Calculated properties

crystal, symmetry, case, theory, result
Ti₂CrPt₉, P4/mmm, (110) plane strained biaxially by -3%, PBEsol+DMFT, maximum dynamically screened moment of a d shell in the paramagnetic state 3.769 μ_B; instantaneous d-shell moment (maximum over sites) 3.951 μ_B
Ag₂Cr₂SnS₆, C2/m, "C2/m ordering, 67% unlike pairs", PBEsol+DMFT, maximum dynamically screened moment of a d shell in the paramagnetic state 3.108 μ_B; instantaneous d-shell moment (maximum over sites) 3.321 μ_B
Ni₃Cu₂Al, C2/m, -, PBEsol+DMFT, maximum dynamically screened moment of a d shell in the paramagnetic state 0.073 μ_B; instantaneous d-shell moment (maximum over sites) 0.966 μ_B; mass enhancement m*/m 1.342
L10 NiPt, P4/mmm, (100) plane strained biaxially by -1.2%, PBEsol+DMFT, maximum dynamically screened moment of a d shell in the paramagnetic state 0.295 μ_B; instantaneous d-shell moment (maximum over sites) 1.062 μ_B; mass enhancement m*/m 1.578
Y₂CoNi₄Si₃, P4̄m2, external pressure of 6 GPa, PBEsol+DMFT, maximum dynamically screened moment of a d shell in the paramagnetic state 0.957 μ_B; instantaneous d-shell moment (maximum over sites) 1.624 μ_B; mass enhancement m*/m 1.883
Ta₂RuPt, Cmmm, "+1.6% uniaxial deformation along [001], cell otherwise fixed", PBEsol+DMFT, maximum dynamically screened moment of a d shell in the paramagnetic state 0.000 μ_B; instantaneous d-shell moment (maximum over sites) 1.489 μ_B; mass enhancement m*/m 1.026
Ca₄Mn₄P₄CN₃, I4mm, -, PBEsol+DMFT, maximum dynamically screened moment of a d shell in the paramagnetic state 1.100 μ_B; instantaneous d-shell moment (maximum over sites) 2.136 μ_B; mass enhancement m*/m 2.516
Mn2Co4SiGe, P4/mmm, -1% biaxial strain in the (001) plane, PBEsol+DMFT, maximum dynamically screened moment of a d shell in the paramagnetic state 3.384 μ_B; instantaneous d-shell moment (maximum over sites) 3.566 μ_B